Simulation summary

At the HSE level, the cobalt gallium fluoride CoGa$_{2}$F$_{9}$ (C2/m, #12) shows an ε$_{inf}$ of 2.20, a RI of 1.48, a birefringence δ of 0.040, a below-bandgap Fresnel reflectance of 0.038 and an electronic part of the polarisability (α$_{el}$) of 11.0 Å³ per formula unit.
At the HSE level, La2GeMoO8 (I-4) shows an ε$_{inf}$ of 4.01, a RI of 2.00, a birefringence δ of 0.042, a below-bandgap Fresnel reflectance of 0.112 and an electronic part of the polarisability (α$_{el}$) of 19.6 Å³ per formula unit.